Computed values

When a neutral aluminum antisite on the rhodium site in RuRhAl2 [Fm-3m, #225] (32 atoms per supercell, pure elements as reference) is calculated with SevenNet-l3i5 (machine-learned potential), the energy of formation is 1.5 eV.

When a slab cut parallel to the (001) plane of Y5AuTe4 (ca. 9 Å thick, in the ordered crystal's own setting, outermost Y sites occupied by Gd) is calculated with DFT-r2SCAN, the electron work function is 2.9 eV.

When FeCo2Ni2 [R-3m, #166] is calculated with DFT-PBEsol, the B0 is 222 GPa.

When a bromine-for-sulfur substitution in a sheet of GaSF (1 out of 12) is calculated with DFT-HSE06 (remark: doubtful), the electron work function is 3.7 eV.